Simulation summary

1. Ba2CuP2O8, (001) surface slab, ca. 13 Å thick, outermost oxygen exchanged for selenium: HISS ionization potential 6.85 eV